[PBE] niobium molybdenum sulfide NbMoS4, 2D form: enthalpy of formation = -1.0 eV atom⁻¹
[mBJ] InGaAlSb3 (Imm2), -1% uniaxial strain along [001]: calculated minimum direct band gap = 0.936 eV
[PBEsol] Fe-Ir compound FeIr (R-3m), +3% biaxial strain in the (0001) plane: maximum local spin moment = 2.692 Bohr magnetons, E_strain = 39.26 meV per atom, mean in-plane normal stress in the tension-positive convention = 15.16 GPa
[PBEsol] Rb2AgSb (Cmcm), -0.8% biaxial strain in the (100) plane (remark: doubtful): direction-averaged hole mass m_h (harmonic mean) = 2.515 m_0